Calculated properties

1. Y2SSe2 in No. 71, +1.5% biaxial strain in the (100) plane: DFT (PBEsol) energy difference ΔE with respect to the unstrained lattice 4.257 meV per atom, average of the two in-plane principal stresses (tension taken as positive) 1.727 GPa
2. Hg4Se3Te in P3m1, on the lattice of Cd4Se3Te: revPBE0 (remark: doubtful: the run may have ended in a false, metastable or unconverged electronic or spin state) calculated energy gap 0.6 eV
3. BaLiN in No. 107: revM11 calculated min. direct gap 6.704 eV
4. BaCaMgTe3 in Cmcm, -1.5% biaxial strain in the (100) plane: r2SCAN meta-GGA longest Ba–neighbour distance in the first coordination sphere 3.584 Å, strain perpendicular to the (100) plane 0.931 %
5. SrVNO2 in Ima2: MS2 (remark: doubtful: it includes the strain energy of another functional's geometry) formation energy per atom -2.2 eV atom⁻¹
6. SrClBr in No. 166, +1% biaxial strain in the (11-20) plane, other dimensions held: r2SCAN meta-GGA (remark: without LO-TO splitting) highest Γ-point phonon frequency 171 cm-1
7. PtAl3 in No. 221: mBEEF mean atomic volume 15 Å³ per atom
8. Cs2AgRhCl6 in No. 164, -1% biaxial strain in the (10-10) plane: r2SCAN meta-GGA energy difference ΔE with respect to the unstrained lattice 0.486 meV per atom, average of the two in-plane principal stresses (tension taken as positive) -0.268 GPa
9. thortveitite-type In2Si2O7, +2% uniaxial strain along [001], other dimensions held: optB86b-vdW energy difference ΔE with respect to the unstrained lattice 3.009 meV per atom, uniaxial tensile stress (negative in compression) 4.370 GPa
10. MgYZn2Pb in I-4m2: AM05 calculated energy gap 0.0 eV
11. Zr2Ti3Ir in No. 166: DFT (PBEsol) B0 147 GPa
12. WMo2Cr in F-43m: BEEF-vdW calculated energy gap 0.0 eV
13. Ga7AlN5As3 in No. 156, -4.5% biaxial strain in the (0001) plane: DFT (PBEsol) mean atomic volume 14 Å³ per atom
14. TiVSi2C4 in No. 6: r2SCAN meta-GGA formation energy per atom -0.1 eV atom⁻¹
15. Ca2CuAuN in P4/mmm: SevenNet-l3i5 (machine-learned potential) Hill shear modulus 29.41 GPa, Young's modulus (Voigt–Reuss–Hill average) 75.72 GPa, elastic constant C11 91.95 GPa, elastic constant C12 27.26 GPa, elastic constant C13 40.80 GPa, elastic constant C33 154.2 GPa
16. HfZrGa in No. 194: DFT-LDA density of electronic states g(E) within roughly 0.2 eV on either side of the Fermi level 0.900 states/eV per atom
17. Sn4TiS4Se6 in No. 156: r2SCAN+D3(BJ) mean atomic volume 24 Å³ per atom
18. cubic Laves phase TiCo2, +3.6% shear strain between [001] and [110]: HSE06 hybrid DFT lowest zone-centre optic mode frequency (negative when imaginary) -94.56 cm-1
19. InAl3P3As in Pmm2: r2SCAN+D3(BJ) (remark: without LO-TO splitting) highest Γ-point phonon frequency 455 cm-1
20. ilmenite-type NaMnCl3, +3% biaxial strain in the (11-20) plane, other dimensions held: DFT (PBEsol) magnetic moment per atom 1.0 μB/atom
21. SrCaPt3Zn in R3m: r2SCAN meta-GGA a-axis length 5.624 Å, cell parameter along the c axis 12.56 Å, D_calc 11.27 g/cc, average distance from each atom to its closest neighbor 2.789 Å, minimum first-shell distance around Pt 2.646 Å, longest Pt–neighbour distance in the first coordination sphere 3.236 Å
22. rock-salt ZnTe in No. 225: DFT-LDA density of electronic states g(E) within roughly 0.2 eV on either side of the Fermi level 0.497 states/eV per atom, Fermi-surface average of vF 6.956 10⁵ m/s
23. Rb2TeO2F4 in I4/m: DFT (PBEsol) lowest zone-centre optic mode frequency (negative when imaginary) 67.77 cm-1, mean high-frequency relative permittivity 2.198, zero-frequency electronic refractive index (directional average) 1.483, Δn (ne − no) 0.047
24. Y3GaO6 in R3: DFT (PBEsol) vt (polycrystal) 3.321 km s⁻¹, ΘD (elastic) 471.7 K